Computed values

Calculations on the vacancy-H pair (V_Ge–H_i) in alpha-quartz GeO2 (charge 0, C1 symmetry, local vibrational mode: the highest of 4, mainly a stretch of O-H) with r²SCAN yield a single-mode anharmonic fundamental ν_01 of 3482 1/cm, an anharmonic wavenumber of the first overtone of 6778 1/cm, an anharmonic fundamental frequency with H replaced by D of 2571 1/cm, a hydrogen-to-deuterium ratio of anharmonic vibrational wavenumbers of 1.354 and a (ν_anh − ν_harm)/ν_harm of -4.9 %.

Calculations on Zr on Hf's site next to interstitial H in HfO2 in Pca21 (charge +1, C1 symmetry, local vibrational mode: the highest of 3, mainly a stretch of O-H) with r²SCAN yield a single-mode anharmonic fundamental ν_01 of 3380 1/cm, an anharmonic wavenumber of the first overtone of 6563 1/cm, an anharmonic fundamental frequency with H replaced by D of 2496 1/cm, a hydrogen-to-deuterium ratio of anharmonic vibrational wavenumbers of 1.354 and a (ν_anh − ν_harm)/ν_harm of -5.2 %.